Simulation summary

- monoclinic NiPd2O5 in C2/m, No. 12: r2SCAN+U largest atomic moment 1.68 μB, magnetisation 0.00 T, lead of parallel spins over the best other order -20 meV per magnetic atom
- orthorhombic Mn5Ir3 in Cmmm, No. 65: r2SCAN with spin-orbit coupling in second variation orbital moment of the most magnetic atom in r2SCAN 0.033 μB
- hexagonal MnFe6Ni in P-6m2, No. 187: r2SCAN density 7.71 g/cm³, energy above competing phases 222 meV/atom, cohesive energy 4.33 eV/atom, states at Fermi level 0.62 per eV per atom
- cubic Mn22IrB6 in Fm-3m, No. 225, (100) face: r2SCAN surface energy 2.4 J/m2
- rhombohedral La2CuGaO6 in R32, No. 155, (01-18) face: r2SCAN+U surface energy 1.2 J/m2
- hexagonal MgV2Se3 in P63/mcm, No. 193, double counting: following, bands: r2scan, kelvin: 600: r2SCAN+DMFT at 600 K share of one kind of magnetic ion in the states at the poorer edge of the gap by DMFT 88 %
- monoclinic La2CuNiO5 in P2/c, No. 13: r2SCAN+U largest atomic moment 1.56 μB, magnetisation 0.00 T, lead of parallel spins over the best other order -127 meV per magnetic atom
- gamma-CuI in F-43m: r2SCAN+rVV10 net moment 0.0 μB/atom
- triclinic Ti3RuGa2Ge3 in P1, No. 1: r2SCAN volume 16 Å³/atom
- tetragonal MnFe2S4 in I-42m, No. 121: r2SCAN energy of formation -0.7 eV/atom
- cubic La2Pa2O7 in Fd-3m, No. 227: r2SCAN energy of formation -3.8 eV/atom
- monoclinic CuSiO in C2, No. 5: r2SCAN net moment 0.0 μB/atom
- Rb6As2TeSe3S4 in P21/m, start: r²SCAN: G0W0 from r2SCAN least direct gap by G0W0 from r2SCAN 3.69 eV, excess of the least direct gap over the band gap by G0W0 from r2SCAN 0.00 eV
- monoclinic MgZn4VO6 in C2/m, No. 12: r2SCAN+U (remark: the magnetic order is undecided) net moment 0.0 μB/atom
- monoclinic manganese(III) oxide (Mn2O3) in C2/c, No. 15: r2SCAN+U (remark: not an altermagnet) spin polarisation of a current along its best direction 0.00 %, largest altermagnetic splitting 0.00 eV, mean altermagnetic splitting 0.000 eV
- tetragonal HfTaNb2S2 in P4mm, No. 99: MS2 volume 18 Å³/atom